Calculated properties

Crystal, Space group, Case, Theory, Remark, Result
MnCoBi₃, "Cmmm, #65", -, DFT-r2SCAN, -, electronic DOS in a window of about ±0.2 eV centered on the Fermi energy 0.474 states/eV per atom; spin polarization ratio near the Fermi energy -19.45 %; largest on-site spin moment 4.070 μ_B
Sc₄Ir₃, "R3̄m, #166", -, vdW-DF2, -, electronic DOS in a window of about ±0.2 eV centered on the Fermi energy 0.556 states/eV per atom
δ′-Ti₂N, -, -, DFT-PBEsol, -, electronic DOS in a window of about ±0.2 eV centered on the Fermi energy 0.416 states/eV per atom
InAuSn, "I4/mmm, #139", -, DFT (LDA), -, electronic DOS in a window of about ±0.2 eV centered on the Fermi energy 0.435 states/eV per atom
TaNiCo₂, "P4/mmm, #123", -, SOGGA11, -, electronic DOS in a window of about ±0.2 eV centered on the Fermi energy 0.747 states/eV per atom; average Fermi velocity 2.177 10⁵ m/s; spin polarization ratio near the Fermi energy -35.00 %; largest on-site spin moment 0.334 μ_B; MAE (positive for easy axis) -0.003 meV/atom; uniaxial magnetocrystalline anisotropy constant Ku (positive for easy axis) -0.045 MJ/m³
SrCu3, R-3m, -, DFT-PBEsol, -, electronic DOS in a window of about ±0.2 eV centered on the Fermi energy 0.396 states/eV per atom; average Fermi velocity 6.273 10⁵ m/s
Nb₃MoRu₂, "P4/mmm, #123", -0.75% uniaxial strain along [001], revTPSS, "doubtful: the k-mesh, or the interpolation on it, may be too coarse", electronic DOS in a window of about ±0.2 eV centered on the Fermi energy 0.755 states/eV per atom
Ni₃Sn, "P6₃/mmc, #194", at 2 GPa, DFT-PBEsol, -, electronic DOS in a window of about ±0.2 eV centered on the Fermi energy 0.577 states/eV per atom
Sr₂Zn₃Al, "P6̄m2, #187", "+2% biaxial strain in the (11-20) plane, other dimensions held", WC, -, electronic DOS in a window of about ±0.2 eV centered on the Fermi energy 0.646 states/eV per atom
AuGeSb, F-43m, +2% uniaxial strain along [110], r2SCAN-L, -, electronic DOS in a window of about ±0.2 eV centered on the Fermi energy 0.282 states/eV per atom; average Fermi velocity 7.229 10⁵ m/s; total energy per atom referenced to zero strain 0.826 meV/atom; uniaxial stress σ (positive in tension) 0.604 GPa
Ti3Nb2VGeSi2, Amm2, -, mTASK, -, electronic DOS in a window of about ±0.2 eV centered on the Fermi energy 0.702 states/eV per atom
TiTaCo₂Al₄, "Pmm2, #25", -, DFT-PBEsol, -, electronic DOS in a window of about ±0.2 eV centered on the Fermi energy 0.412 states/eV per atom
Y3Pt2Ni3, P-62m, on the lattice of Y3Pt2Au3, BEEF-vdW, -, electronic DOS in a window of about ±0.2 eV centered on the Fermi energy 0.807 states/eV per atom
Ti₄Cu₃, "I4/mmm, #139", -, GAM, -, electronic DOS in a window of about ±0.2 eV centered on the Fermi energy 0.656 states/eV per atom
inverse Heusler Ti₂FeGa, "F4̄3m, #216", -, LDA (VWN), -, electronic DOS in a window of about ±0.2 eV centered on the Fermi energy 1.665 states/eV per atom; average Fermi velocity 1.522 10⁵ m/s
CdP₂, "R3m, #160", -, DFT-HSE06, -, electronic DOS in a window of about ±0.2 eV centered on the Fermi energy 0.078 states/eV per atom